Computed values

Formula, System, Functional, Remark, Adsorption energy E_ads (negative = exothermic) [eV], Adsorption energy with respect to 1/2 H2(g) [eV]
atomic H adsorbed on β-Si3N4(0001) with 6.0 Si-H and 6.0 NH per nm², at an adsorbate coverage of 0.67 per square nanometre, RPBE-D3//r2SCAN+rVV10, not checked against measurements, -0.09, 2.20